| Formula | Space group | Method | E_form [eV per atom] |
|---|---|---|---|
| Nb2NSe2 | R-3m | r2SCAN+rVV10 | -1.1 |
| Fe6SnSb3 | P63/m | r²SCAN | 0.2 |